We ran rigid-ion Morse (force field) on MgZn2O3 (magnesium zinc oxide) (I4/mmm) (+2.25% biaxial strain in the (001) plane) and found that its strain energy per atom is 8.849 meV per atom and its half-trace of the in-plane stress tensor (compression negative) is 6.425 GPa.

When Cd2S4Si (I-42m) (+2% uniaxial strain along [100]) is calculated with PET-OMat-S (machine-learned potential), the strain energy per atom is 0.886 meV per atom and the tension-positive uniaxial stress is 0.561 GPa.

We ran DFT-r2SCAN on ordered BaSe0.25Te0.75 (Cmmm) (+0.8% biaxial strain in the (001) plane) and found that its strain energy per atom is 1.020 meV per atom and its half-trace of the in-plane stress tensor (compression negative) is 0.479 GPa.

We ran DFT-PBEsol on stannite Cu2CdSnS4 (I-42m) (+2.4% uniaxial strain along [100]) and found that its strain energy per atom is 1.582 meV per atom and its tension-positive uniaxial stress is 1.050 GPa.

We ran optB88-vdW on BrH3S (R3m) (-1.5% uniaxial strain along [1-100]) and found that its strain energy per atom is 0.248 meV per atom and its tension-positive uniaxial stress is -0.333 GPa.

When hexagonal zinc telluride (P63mc) (+1.5% biaxial strain in the (10-10) plane) is calculated with PET-MAD-S 1.6 (machine-learned potential), the strain energy per atom is 3.754 meV per atom and the half-trace of the in-plane stress tensor (compression negative) is 1.364 GPa.

We ran DFT-PBEsol on AgCuTl2S4 (silver copper thallium sulfide) (I-42m) (+3.6% biaxial strain in the (001) plane, other dimensions held) and found that its strain energy per atom is 22.88 meV per atom and its half-trace of the in-plane stress tensor (compression negative) is 4.020 GPa.

When ordered Si0.5Ge0.25Sn0.25 (R3m) (+0.8% biaxial strain in the (0001) plane) is calculated with GFN1-xTB (tight binding), the strain energy per atom is 1.257 meV per atom and the half-trace of the in-plane stress tensor (compression negative) is 1.072 GPa.

When scheelite-type barium tungsten oxide (I41/a) (-3% biaxial strain in the (001) plane, other dimensions held) is calculated with DFT-PBEsol, the strain energy per atom is 16.14 meV per atom and the half-trace of the in-plane stress tensor (compression negative) is -5.710 GPa.

We ran rev-vdW-DF2 on 1T-HfSe2 (P-3m1) (+2% uniaxial strain along [0001], other dimensions held) and found that its strain energy per atom is 0.349 meV per atom and its tension-positive uniaxial stress is 0.632 GPa.

When GaAl2N3 (gallium aluminum nitride) (I-4m2) (-1.5% uniaxial strain along [001]) is calculated with PET-OMat-S+D3(BJ) (machine-learned potential), the strain energy per atom is 1.394 meV per atom and the tension-positive uniaxial stress is -2.769 GPa.

We ran DFT-HSE06 on CGeSi (Imm2) (+3% uniaxial strain along [100], other dimensions held) and found that its strain energy per atom is 11.86 meV per atom and its tension-positive uniaxial stress is 8.695 GPa.

When B3 beryllium monosulfide (-1.5% biaxial strain in the (001) plane) is calculated with DFT-r2SCAN, the strain energy per atom is 3.831 meV per atom and the half-trace of the in-plane stress tensor (compression negative) is -2.805 GPa.

When Hg3Mg2Se3Te2 (R3m) (+3% biaxial strain in the (0001) plane, other dimensions held) is calculated with PET-OMAD-S+D3(BJ) (machine-learned potential), the strain energy per atom is 16.71 meV per atom and the half-trace of the in-plane stress tensor (compression negative) is 2.880 GPa.

We ran DFT-PBEsol on alpha-trimagnesium diantimonide (+1% uniaxial strain along [0001]) and found that its strain energy per atom is 0.568 meV per atom and its tension-positive uniaxial stress is 0.716 GPa.

We ran PET-OMat-S (machine-learned potential) on Ru2CuPtO8 (ruthenium copper platinum oxide) (Immm) (-0.5% biaxial strain in the (100) plane) and found that its strain energy per atom is 0.532 meV per atom and its half-trace of the in-plane stress tensor (compression negative) is -1.601 GPa.

We ran DFT-r2SCAN on RbYS2 (P63/mmc) (+1.5% biaxial strain in the (10-10) plane) and found that its strain energy per atom is 3.516 meV per atom and its half-trace of the in-plane stress tensor (compression negative) is 1.343 GPa.

When magnesium carbonate (P321) (+2% uniaxial strain along [0001]) is calculated with DFT-PBEsol, the strain energy per atom is 1.422 meV per atom and the tension-positive uniaxial stress is 2.751 GPa.

When B3PAsSb (P3m1) (-2.25% biaxial strain in the (0001) plane, other dimensions held) is calculated with DFT-r2SCAN, the strain energy per atom is 17.27 meV per atom and the half-trace of the in-plane stress tensor (compression negative) is -8.833 GPa.

We ran MACE-MPA-0 (machine-learned potential) on rhombohedral bismuth iron oxide (-1% uniaxial strain along [0001]) and found that its strain energy per atom is 0.463 meV per atom and its tension-positive uniaxial stress is -1.157 GPa.

When delafossite silver aluminium oxide (R-3m) (+1.6% biaxial strain in the (0001) plane, other dimensions held) is calculated with PET-MAD-S 1.6+D3(BJ) (machine-learned potential), the strain energy per atom is 6.639 meV per atom and the half-trace of the in-plane stress tensor (compression negative) is 5.871 GPa.

When alpha-PbO2-type germanium(IV) oxide (+1.8% shear strain between [001] and [010]) is calculated with DFT-r2SCAN, the strain energy per atom is 1.287 meV per atom and the shear stress τ is 2.510 GPa.

We ran GFN1-xTB (tight binding) on nickel disilicide (Fm-3m) (-1% biaxial strain in the (001) plane) and found that its strain energy per atom is -0.806 meV per atom and its half-trace of the in-plane stress tensor (compression negative) is 0.612 GPa.

When Pb5S4Se2Sn (P-3m1) (+1.2% biaxial strain in the (11-20) plane) is calculated with DFT-PBEsol, the strain energy per atom is 1.877 meV per atom and the half-trace of the in-plane stress tensor (compression negative) is 1.024 GPa.